When the aqueous oxidation of the Si-P bond of SiH2(OH)-PH2 (a cluster model of phosphorus-doped silicon) by ClO⁻ (3 further explicit waters, etchant at 1 mol/L, multistep oxidation) is calculated with ωB97M-V/SMD//B3LYP-D4 (remark: this method missed its lab check), the relative electronic energy of the pre-reactive complex (separated reactants set to zero) is -42.2 kJ mol⁻¹, the relative electronic energy of TS1 (Si–O bond forming, separated reactants = 0) is -34.1 kJ mol⁻¹, the E_elec rel. to isolated reactants (INT, adduct) is -46.8 kJ mol⁻¹, the electronic energy of the second transition state relative to the separated reactants (P-O forms, Si-P breaks and O-Cl breaks) is -18.4 kJ/mol and the ΔEel(separated reactants → product complex) is -454.8 kJ mol⁻¹. When H3PO4-mediated W–O bond scission in the WO3 model cluster WO2(OH)-OWO2OH in water (2 further explicit waters, etchant at 1 mol/L, a path on which the metal first binds the new group) is calculated with ωB97M-V/SMD//B3LYP-D4 (remark: this method missed its lab check; includes the metal's uptake of water; the metal may hold too few waters; forms with a further bridge, which can be much lower, were left out), the relative electronic energy of the pre-reactive complex (separated reactants set to zero) is -99.3 kJ mol⁻¹, the relative electronic energy of TS1 (W–O bond forming, separated reactants = 0) is -98.9 kJ mol⁻¹, the electronic energy change from separated reactants to the intermediate in which the metal has gained a ligand other than water and the bond is still intact is -118.8 kJ mol⁻¹, the electronic energy change from the isolated reactants to transition state 2 (W-O bond dissociation) is -73.3 kJ mol⁻¹ and the ΔEel(separated reactants → product complex) is -90.4 kJ mol⁻¹. We ran ωB97M-V/SMD//B3LYP-D4 on aqueous H3PO4–H3O⁺ etching of the Si-O bond of Si(OH)2-O in the ring cluster Si(OH)2O(SiH2O) (model of strained SiO2) (3 further explicit waters, etchant at 1 mol/L, its parts already together, associative path) (remark: this method missed its lab check) and found that its relative electronic energy of the pre-reactive complex (separated reactants set to zero) is -48.3 kJ mol⁻¹, its relative electronic energy of TS1 (Si–O bond forming, separated reactants = 0) is -44.0 kJ mol⁻¹, its E_elec rel. to isolated reactants (INT, adduct) is -74.0 kJ mol⁻¹, its electronic energy ΔEel of the second TS (H transfer with rupture of the Si–O bond) referenced to the infinitely separated reactants is -51.2 kJ mol⁻¹ and its ΔEel(separated reactants → product complex) is -139.4 kJ mol⁻¹. We ran ωB97M-V/SMD//B3LYP-D4 on the aqueous cleavage of the Ti-N bond of Ti(OH)3-NHTi(OH)3 (a cluster model of the oxidised surface of a nitride of Ti) by acetic acid (3 further explicit waters, etchant at 1 mol/L, a path on which the metal first binds the new group) (remark: this method missed its lab check; includes the metal's uptake of water; the metal may hold too few waters; forms with a further bridge, which can be much lower, were left out) and found that its relative electronic energy of the pre-reactive complex (separated reactants set to zero) is -121.9 kJ mol⁻¹, its relative electronic energy of TS1 (Ti–O bond forming, separated reactants = 0) is -101.8 kJ mol⁻¹, its electronic energy change from separated reactants to the intermediate in which the metal has gained a ligand other than water and the bond is still intact is -131.5 kJ mol⁻¹ and its ΔEel(separated reactants → product complex) is -170.9 kJ mol⁻¹. We ran ωB97M-V/SMD//B3LYP-D4 on hydrolytic cleavage of the silicon–germanium bond of the SiGe model compound SiH2(GeH3)-GeH3 by H2O in an aqueous medium (1 further explicit water, in pure water, direct path with no adduct) (remark: this method missed its lab check) and found that its relative electronic energy of the pre-reactive complex (separated reactants set to zero) is -15.6 kJ mol⁻¹, its relative electronic energy of the TS (Si-O formation, Si-Ge cleavage, one H transfer) vs. separated reactants is 105.7 kJ mol⁻¹ and its ΔEel(separated reactants → product complex) is -63.9 kJ mol⁻¹. We ran ωB97M-V/SMD//B3LYP-D4 on the aqueous reaction of H2SO4 with Ti(OH)3-NHTi(OH)3 (a model cluster for the oxidised surface of titanium nitride) that breaks the Ti–N bond (3 further explicit waters, etchant at 1 mol/L, its parts already together, a path on which the metal first binds the new group) (remark: this method missed its lab check; includes the metal's uptake of water; the metal may hold too few waters; forms with a further bridge, which can be much lower, were left out) and found that its relative electronic energy of the pre-reactive complex (separated reactants set to zero) is -177.1 kJ mol⁻¹, its relative electronic energy of TS1 (Ti–O bond forming, separated reactants = 0) is -157.5 kJ mol⁻¹ and its electronic energy of TS3 (Ti-N bond cleavage) relative to the separated reactants is -133.7 kJ mol⁻¹. We ran ωB97M-V/SMD//B3LYP-D4 on the aqueous-phase hydrolysis of the Si-N linkage by H3O⁺ in the Si(OH)3-N(CH3)SiH3 cluster representing SiCN (3 further explicit waters, etchant at 1 mol/L, associative path) (remark: this method missed its lab check) and found that its relative electronic energy of the pre-reactive complex (separated reactants set to zero) is -60.9 kJ mol⁻¹, its relative electronic energy of TS1 (Si–O bond forming, separated reactants = 0) is -54.2 kJ mol⁻¹, its E_elec rel. to isolated reactants (INT, adduct) is -69.0 kJ mol⁻¹, its electronic energy ΔEel of the second TS (H transfer with rupture of the Si–N bond) referenced to the infinitely separated reactants is -33.2 kJ mol⁻¹ and its ΔEel(separated reactants → product complex) is -116.9 kJ mol⁻¹. We ran ωB97M-V/SMD//B3LYP-D4 on the oxidation of the Si–Ge bond in SiH(OH)2-GeH3 (a cluster model of SiGe) by aqueous H2O2 in the presence of HCl (3 further explicit waters, etchant at 1 mol/L, its parts already together, multistep oxidation) (remark: this method missed its lab check) and found that its relative electronic energy of the pre-reactive complex (separated reactants set to zero) is -43.6 kJ mol⁻¹, its electronic energy of the first transition state (Si–O bond formation with hydrogen transfer) with respect to the isolated reactants is -1.1 kJ mol⁻¹, its electronic energy of the first intermediate (adduct) relative to the separated reactants is -6.2 kJ mol⁻¹, its ΔE_elec of the H-transfer transition state TS2 vs. separated reactants is -1.1 kJ mol⁻¹, its electronic energy of the adduct intermediate IM2 with respect to the separated reactants is -11.8 kJ mol⁻¹ and its electronic energy of the third transition state relative to the separated reactants (Ge-O forms, Si-Ge breaks, O-O breaks and H transfer) is 33.4 kJ/mol.